Simulation summary

## AlGa3N2P2 (Cmm2, No. 35)
DFT-HSE06 results
calculated E_gap: 0.3 eV